r²SCAN run on CoRh3 (space group No. 194), hydrogen interstitial defect finished: change of the cell's net moment with one H atom added = 0.10 μB, net moment lost on adding one H atom = -0.10 μB
r²SCAN run on Tl2GeO3 (space group P212121) finished: bulk modulus = 13 GPa
HSE run on Li2Ag4Be3Ge3S12 (space group Pc) finished: calculated least direct gap = 3.05 eV, calculated band gap with spin-orbit coupling = 3.05 eV, energy above competing phases = 5 meV/atom
RPBE run on Ti3Al2Si4(0 0 1) surface (space group No. 38) finished: adsorption energy of H by RPBE = 0.24 eV